DFT results

According to HSE06, SrEuCu4O8 in I-4m2 has a theoretical Eg of 0.00 eV.

According to r²SCAN+rVV10, NiAs-type MgSe in P63/mmc has a formation energy from the elements of -1.46 eV atom⁻¹. As measured, MgSe (phase not stated) has a formation enthalpy of -272.9 kJ/mol.

At the the study of doping limits (r²SCAN+rVV10, against HSE06's band edges) level, GeNb2Te4 in P-1 shows a lowest Fermi level attainable by p-type doping, referenced to the VBM of -1.13 eV and an n-type doping limit below the conduction band minimum of -0.68 eV.

At the r²SCAN level, GeAs in P6_3/m shows a crystal density of 3.12 g/cm^3, a signed distance to the hull of all other phases (positive above) of 18 meV/atom and a cohesive energy of 3.42 eV atom⁻¹. When GeAs (tetragonal high-pressure phase (distorted NaCl), quenched, I4mm) is measured, the density is 6.1 g/cm³ (X-ray density).

At the r²SCAN level, HoPaO4 in I4_1/amd (remark: 4f moments left out) shows a magnetic moment of 0.00 μB/atom.

According to r²SCAN, La12PuW5O36 in P-1 has a formation energy from the elements of -3.22 eV atom⁻¹.

According to r²SCAN+U, CuMn2AlO6 in C2/c has a bulk elastic modulus of 103 GPa.

At the r²SCAN+rVV10 level, ThNTe3 in P4/nmm shows a crystal density of 7.25 g/cm^3, a signed distance to the hull of all other phases (positive above) of 117 meV/atom, a cohesive energy of 4.67 eV atom⁻¹ and a DOS at EF of 0.28 per eV per atom.

At the HSE06 level, NiMnF8 in P2/c shows a theoretical Eg^dir of 3.07 eV.

According to r²SCAN, the (101) surface of La2AlN3 in C2/c has an E_surf of 1.23 J m-2.

At the r²SCAN level, Mn4Pd9In3 in I4/mmm shows a G of 50 GPa and a modulus of elasticity of 134 GPa.

According to r²SCAN, Fe2Pt3Al in P2/m has a formation energy from the elements of -0.60 eV atom⁻¹.

According to r²SCAN+rVV10, EuGe15SiTe31 in P1 has a formation energy from the elements of -0.08 eV atom⁻¹.

At the r²SCAN+U level, MnTi3O8 in P2/m shows a magnetic moment of 0.00 μB/atom.

At the r²SCAN level, the (110) surface of Hf3GeO8 in I-42m shows an E_surf of 1.65 J m-2.

At the r²SCAN+U level, Cr3Sb5O16 in C2/c shows a mean atomic volume of 11.4 Å^3/atom.

According to r²SCAN, the (100) surface of Cu2CdSiSe2S2 in C2 has an ionization potential (IP) of 5.03 eV.

At the r²SCAN level, Y5Si4 in Pnma shows a mean atomic volume of 23.4 Å^3/atom.

At the r²SCAN level, EuY7Si7O24(PO4) in P1 shows a mean atomic volume of 13.1 Å^3/atom.

According to r²SCAN+U, Mg7Co2O9 in Fm-3m has a largest local moment of 2.61 Bohr magnetons, a spontaneous magnetization of 0.00 T and an energy advantage of parallel spin alignment over the best alternative arrangement of -7 meV per magnetic atom.

According to HSE06, (CO2)(SO2F2) in Cmm2 has a theoretical Eg^dir of 7.82 eV.

According to r²SCAN, the (10-10) surface of Ti2Mo2GeC3 in P6_3/mmc has an E_surf of 1.86 J m-2.

According to r²SCAN, Cu2NiAl in F-43m has a G of 46 GPa and a modulus of elasticity of 126 GPa.

At the r²SCAN level, PrRu2Si2 in I4/mmm shows a bulk elastic modulus of 136 GPa.